Compound; Functional; Remark; E_a from the adsorbed reactant [eV]
CH2CNHCH* dissociation to CH2CNHC* + H* at the (111) surface of nickel; r2SCAN+rVV10//rev-vdW-DF2; the same calculation in rev-vdW-DF2 missed its lab check; 0.82